Computed values

Q: What does r2SCAN+rVV10 give for Mn2VSe6 (C2/m)?
A: The heat of formation is -0.72 eV/atom.